First-principles data

According to HISS, the (110) surface of FrK2As (Fm-3m, No. 225) (8.8 Å film) has a theoretical band gap of 0.31 eV.
According to PBEsol, marrite (AgPbAsS3) has a theoretical band gap of 1.17 eV.
At the PBEsol level, the (101) surface of Nb4CrSi3 (I4/mcm, No. 140) (8.8 Å film) shows a theoretical band gap of 0.00 eV.
According to rev-vdW-DF2, As4Te3S3 (Cm, No. 8) has a theoretical band gap of 0.69 eV.
At the HSE06 level, the (100) surface of MoIr4Cu3Al4 (C2) (12.2 Å film) shows a theoretical band gap of 0.00 eV.
At the HSE06 level, a film with its surfaces parallel to the (11-20) planes of gadolinia (Gd2O3) (about 7 Å thick) shows a theoretical band gap of 3.65 eV.
At the r2SCAN level, the (0001) surface of Sr3IrN3 (P63/m) (5.2 Å film) shows a theoretical band gap of 0.00 eV.
At the HSE06 level, the (110) surface of Ca2Sn2AsP (P4mm, No. 99) (11.8 Å film) shows a theoretical band gap of 0.00 eV.
According to HSE06, MgSc2Hf (R-3m, No. 166) has a theoretical band gap of 0.00 eV.
According to HSE06, the (11-20) surface of Sr3Ca5 (R-3m) (4.0 Å film) has a theoretical band gap of 0.00 eV.
At the r2SCAN level, BaZnIn (C2/m) shows a theoretical band gap of 0.00 eV.
At the PBEsol level, PtAl4Ge (P4/mmm) shows a theoretical band gap of 0.00 eV.